DFT results

Formula  Space group  System  Theory  Remark  Result
HfW2TiO8  Pm  -  PET-OMat-S (machine-learned potential)  doubtful: it relaxed to a cell whose proportions differ from the given one's by over 8%; without LO-TO splitting  highest Γ-point phonon frequency 760 cm-1
Mo$_4$SSe$_6$Te  Pm  -  PBE+D3(BJ)  -  volume per atom 20.0 A^3/atom
Hf$_3$NbN$_4$  C2/c  -  r²SCAN  -  density of electronic states g(E) within roughly 0.4 eV on either side of the Fermi level 0.302 states/eV per atom
CoNiSi$_2$  Pmm2  applied [001]–[010] shear of +4.5%  r²SCAN  -  magnetic moment 0.12 μB/atom